Simulation summary

C on Si's site next to a vacancy of O in α-quartz SiO2 (P3221) (net spin 0 μB at charge +2 and 1 μB at charge +1, in a metastable form at charge +1) was studied in DD-r2SCAN (remark: one charge is never the lowest (negative U); an unsure charge correction), where its mass-weighted structural difference ΔQ = (Σ mi ΔR_i²)^½ between charge states +2 and +1 equals 2.52 amu^½ Å and its max. atomic displacement, +2/+1 equals 0.38 Å. Within HISS, Sn on C's site next to interstitial H in C (Fd-3m) (net spin 0 μB at charge +1 and 1 μB at charge 0) (remark: the pair isn't bound at some charges) is found to have a mass-weighted structural difference ΔQ = (Σ mi ΔR_i²)^½ between charge states +1 and 0 of 2.17 amu^½ Å and a max. atomic displacement, +1/0 of 0.76 Å. an oxygen vacancy near the a-SiO2/β-Ga2O3(-201) interface (z = 5.8 Å into a-SiO2 (z = 0 at interface 2), bonding neighbors: 2 Si) was studied in HSE06 hybrid DFT (remark: one site in one model; a metastable level; not converged with the cell's size; this method missed its lab check; includes rebonding), where its mass-weighted atomic displacement on charge capture or emission, ΔQ (+2/+1) equals 8.6 amu^½ Å. Within HSE06 hybrid DFT, a cadmium substitutional on zirconium in monoclinic ZrO2 (spin magnetic moments of 1 and 0 μB in charge states +1 and 0, respectively) (remark: the same atoms are lower as another defect) is found to have a mass-weighted structural difference ΔQ = (Σ mi ΔR_i²)^½ between charge states +1 and 0 of 2.61 amu^½ Å and a max. atomic displacement, +1/0 of 0.18 Å.